Calculated properties

monoclinic Mo2WSe6 (Cm, #8), P = 1 GPa by PET-OMat-S+D3(BJ) (machine-learned potential) -> lowest optical phonon frequency at Γ (imaginary shown as negative) 119.2 cm^-1
W5Al (P4/mmm) by PET-OMat-S (machine-learned potential) -> enthalpy of formation 0.07 eV atom⁻¹
Sr2MnI6 (P-31m) by hybrid DFT (HSE06) -> largest atomic spin magnetic moment 4.560 μ_B
tetragonal NaAgGa2Te4 (I-4, #82) by MACE-MPA-0 (machine-learned potential) -> bulk modulus B 28 GPa
stannite-type Ag2ZnSnS4 by DFT (r2SCAN) -> lattice constant a 5.481 angstrom, c-axis lattice parameter 12.18 angstrom, crystallographic density D_x 4.791 g/cc, mean NN distance 2.410 angstrom [lab value: a = 5.786, c = 10.829 Å (pirquitasite, stannite type); Ag2ZnSnS4 (pirquitasite, I-4): density 4.822 g/cm³ (calculated from X-ray cell, X-ray diffraction)]
pyrochlore Lu2V2O7 (Fd-3m), at 9 GPa by DFT-PBEsol (remark: without LO-TO splitting) -> top zone-centre optical mode 696 cm^-1
Sr2LuPO6 (Fm-3m) by hybrid DFT (HSE06) -> theoretical band gap E_g 6.71 eV
monoclinic Ba3NF3 (P2_1/m, #11) by MS1 (remark: doubtful: it includes the strain energy of another functional's geometry) -> enthalpy of formation -2.69 eV atom⁻¹
L10 CoPt (P4/mmm, #123), uniaxial [110] strain of -2.4% by MACE-MPA-0 (machine-learned potential) -> E(ε) − E(0) 5.203 meV/atom, uniaxial normal stress (compression negative) -5.062 GPa
Cd4SSeTe2 (R3m), -1% biaxial strain in the (0001) plane by hybrid DFT (HSE06) -> V/N 30.7 Å³/atom
BAl2P2As (P3m1) by DFT-PBEsol -> V/N 18.2 Å³/atom
LiVF6 (C2/m), -1.2% uniaxial strain along [001] by DFT-PBEsol -> theoretical band gap E_g 3.12 eV